DFT (PBEsol) predicts that the (010) surface of Ca3Ga2Ge2 (Immm) (6.7 Å film) (remark: doubtful) has an electronic density of states near the Fermi level (within about 0.2 eV) of 0.513 states/eV per atom. HSE06 hybrid DFT gives Co2Zn2Ga (P4/mbm, tetragonal) an electronic density of states near the Fermi level (within about 0.2 eV) of 0.242 states/eV per atom. DFT-LDA predicts that CaIr2GaSi (P4/nmm, tetragonal) has an electronic density of states near the Fermi level (within about 0.2 eV) of 0.323 states/eV per atom. WC gives Ti4TaN4(100) surface (I4/m, tetragonal) (6.6 Å thin film) an electronic density of states near the Fermi level (within about 0.2 eV) of 0.528 states/eV per atom. HSE06 hybrid DFT gives Ir5InGa4(101) surface (P4/mmm, tetragonal) (11.8 Å thin film) (remark: doubtful) an electronic density of states near the Fermi level (within about 0.2 eV) of 0.267 states/eV per atom. r2SCAN meta-GGA predicts that a sheet of MoReS3Se (P2/m) (2 layers) has an electronic density of states near the Fermi level (within about 0.2 eV) of 0.495 states/eV per atom. r2SCAN meta-GGA predicts that a (110)-oriented film of Ba3Ca (thickness ≈ 14 Å, Eu substituted for the outermost Ba) has an electronic density of states near the Fermi level (within about 0.2 eV) of 1.044 states/eV per atom, a spin polarization near E_F of 11.45 % and a largest local magnetic moment (spin contribution) of 7.541 Bohr magnetons. DFT (PBEsol) gives Ba6PN2(010) surface (C2/m, monoclinic) (6.2 Å thin film) an electronic density of states near the Fermi level (within about 0.2 eV) of 0.505 states/eV per atom. HSE06 hybrid DFT predicts that LaAuAl(100) surface (Imm2, orthorhombic) (4.6 Å thin film) has an electronic density of states near the Fermi level (within about 0.2 eV) of 0.626 states/eV per atom. DFT (PBEsol) gives AgAuTe(001) surface (C2/m, monoclinic) (22.2 Å thin film) an electronic density of states near the Fermi level (within about 0.2 eV) of 0.184 states/eV per atom. HSE06 hybrid DFT gives MnCo4(110) surface (I4/m, tetragonal) (3.9 Å thin film) an electronic density of states near the Fermi level (within about 0.2 eV) of 0.236 states/eV per atom, a spin polarization near E_F of -2.78 % and a largest local magnetic moment (spin contribution) of 3.892 Bohr magnetons. mTASK predicts that Sc4ZrPd5 (P4/mmm, tetragonal) has an electronic density of states near the Fermi level (within about 0.2 eV) of 0.637 states/eV per atom. optB86b-vdW gives L12 Fe3Ni(111) surface (4.0 Å thin film) an electronic density of states near the Fermi level (within about 0.2 eV) of 1.171 states/eV per atom, a spin polarization near E_F of -72.45 % and a largest local magnetic moment (spin contribution) of 2.689 Bohr magnetons. rVV10 predicts that a sheet of HfV2SnS8 (Pm) (1 layer) has an electronic density of states near the Fermi level (within about 0.2 eV) of 0.403 states/eV per atom, a spin polarization near E_F of 86.00 % and a largest local magnetic moment (spin contribution) of 1.018 Bohr magnetons. r2SCAN meta-GGA gives ZrTaW2C4(010) surface (P21/m, monoclinic) (6.2 Å thin film) an electronic density of states near the Fermi level (within about 0.2 eV) of 0.363 states/eV per atom. r2SCAN meta-GGA predicts that Y2RhSn(100) surface (P21/m, monoclinic) (5.8 Å thin film) has an electronic density of states near the Fermi level (within about 0.2 eV) of 0.790 states/eV per atom. r2SCAN meta-GGA gives Ta2VSi2 (P4/mbm) an electronic density of states near the Fermi level (within about 0.2 eV) of 0.640 states/eV per atom. DFT (PBEsol) gives the (001) surface of ScTi3 (Pmmn) (15.7 Å film) an electronic density of states near the Fermi level (within about 0.2 eV) of 1.335 states/eV per atom. HSE06 hybrid DFT gives Y4Au3Zn(110) surface (P4/mmm, tetragonal) (7.5 Å thin film) (remark: doubtful) an electronic density of states near the Fermi level (within about 0.2 eV) of 0.676 states/eV per atom. HSEsol predicts that MnCo3Ga4 (P4/mmm) has an electronic density of states near the Fermi level (within about 0.2 eV) of 0.276 states/eV per atom, a spin polarization near E_F of -25.66 % and a largest local magnetic moment (spin contribution) of 3.493 Bohr magnetons. r2SCAN meta-GGA gives WC-type RuB(11-20) surface (9.9 Å thin film) an electronic density of states near the Fermi level (within about 0.2 eV) of 0.414 states/eV per atom. vdW-DF predicts that the (110) surface of Co4ZnAl5 (P4/mmm) (4.0 Å film) has an electronic density of states near the Fermi level (within about 0.2 eV) of 0.979 states/eV per atom. BLYP gives the (001) surface of Cu4MnSe4 (I-42m) (5.6 Å film) an electronic density of states near the Fermi level (within about 0.2 eV) of 0.595 states/eV per atom, a spin polarization near E_F of 89.48 % and a largest local magnetic moment (spin contribution) of 3.419 Bohr magnetons. MS1 predicts that Ni4S(001) surface (P-421c, tetragonal) (10.0 Å thin film) has an electronic density of states near the Fermi level (within about 0.2 eV) of 1.095 states/eV per atom. DFT-LDA gives Ir2CuZn(110) surface (P4mm, tetragonal) (3.8 Å thin film) an electronic density of states near the Fermi level (within about 0.2 eV) of 1.256 states/eV per atom. r²SCAN+D3(BJ) predicts that ScRu4Sn6(001) surface (I-42m, tetragonal) (9.8 Å thin film) has an electronic density of states near the Fermi level (within about 0.2 eV) of 0.628 states/eV per atom. r2SCAN meta-GGA gives CoNiCuAl2(11-20) surface (P3m1, trigonal) (5.9 Å thin film) an electronic density of states near the Fermi level (within about 0.2 eV) of 0.699 states/eV per atom. WC predicts that Co3Al4(0001) surface (R-3m, rhombohedral) (12.8 Å thin film) has an electronic density of states near the Fermi level (within about 0.2 eV) of 0.679 states/eV per atom. DFT-LDA predicts that SrAgAl2Si(100) surface (Imm2, orthorhombic) (6.3 Å thin film) (remark: doubtful) has an electronic density of states near the Fermi level (within about 0.2 eV) of 0.622 states/eV per atom. DFT (PBEsol) gives USb (Fm-3m, cubic) an electronic density of states near the Fermi level (within about 0.2 eV) of 3.694 states/eV per atom, an average Fermi velocity of 0.898 10⁵ m/s, a spin polarization near E_F of 86.14 % and a largest local magnetic moment (spin contribution) of 2.244 Bohr magnetons. When it is measured, the ordered moment is 2.73 μB (for U). HSE03 predicts that the (10-10) surface of Sc8Te (P-62m) (21.7 Å film) has an electronic density of states near the Fermi level (within about 0.2 eV) of 0.873 states/eV per atom. HISS predicts that the (010) surface of HgSn3SbAs (P21/m) (8.2 Å film) has an electronic density of states near the Fermi level (within about 0.2 eV) of 0.254 states/eV per atom.